DFT results

SnGa2ZnSr (Imm2, #44) by r2SCAN -> plasma frequency 3.94 eV, rms Fermi velocity 8.37 ×10⁵ m/s, resistivity times mean free path 28.6 ×10⁻¹⁶ Ω m², lowest plasma frequency 2.39 eV, highest plasma frequency 4.85 eV, resistivity times mean free path along best axis 20.0 ×10⁻¹⁶ Ω m²